Simulation summary

Crystal, Symmetry, Case, Method, Remark, Result
orthorhombic YPd₃Au₄, Immm, -, r²SCAN+SOC, -, electronic density of states near the Fermi level (within about 0.2 eV) 0.370 states/eV per atom
triclinic Pd₈InAl₂, P-1, "neutral V_Al defect, periodic cell with 33 atoms", DFT (PBEsol), "doubtful: the average over energy may be far from the value at the Fermi level itself, and can even change the other way", electronic density of states near the Fermi level (within about 0.4 eV) 0.492 states/eV per atom
monoclinic ordered Ge₀.₈Sn₀.₁Si₀.₁, Cm, -, LAK, doubtful: it includes the strain energy of another functional's geometry, formation energy 0.06 eV per atom
orthorhombic TiTaIr₂Co₄, Pmm2, -, GAM, -, electronic density of states near the Fermi level (within about 0.4 eV) 1.111 states/eV per atom